Formula & Symmetry & System & Theory & Remark & Formation energy [eV] \\
\hline
Nb6NiAu & Pm-3 & neutral Au vacancy, 32-atom cell, from the pure elements & SevenNet-0 (machine-learned potential) & - & 2.64 \\
HgZnTe2 & C222 & neutral Te vacancy (site 2 of 2), 24-atom cell, from the pure elements & DFT (LDA) & doubtful: it includes the strain energy of another functional's geometry & 2.88 \\
tetragonal Pt12ScMg3 & P4/mmm, No. 123 & neutral Sc-on-Mg antisite (ScMg) (site 2 of 2), relative to the pure elements, supercell of 32 atoms & DFT-r2SCAN & - & -1.99 \\
tetragonal GaZnTi2 & P4/mmm, No. 123 & neutral Zn vacancy (VZn), relative to the pure elements, supercell of 32 atoms & BEEF-vdW & doubtful: it includes the strain energy of another functional's geometry & 1.82 \\